Computed values

At the G0W0@ωB97X-D3(BJ)//ωB97X-D3(BJ) level, gaseous CF2ClCF2Cl (name: 1,2-dichlorotetrafluoroethane) (remark: not checked against measurements) shows an ionization energy of occupied level 21, counted from the highest, degenerate levels grouped of 39.0 eV and an ionization energy of occupied level 22, counted from the highest, degenerate levels grouped of 41.0 eV.